DFT results

1. bixbyite indium oxide, N$_\text{O}$–Ti$_\text{In}$ complex, q = 0, 6-fold coordinated In site, host In–O bond lengths 2.13–2.23 Å: DFT-r2SCAN Bader atomic charge at a single In site (distance to defect centre: 3.9 Å) 1.93 e, Bader atomic charge at a single O site (distance to defect centre: 4.8 Å) -1.28 e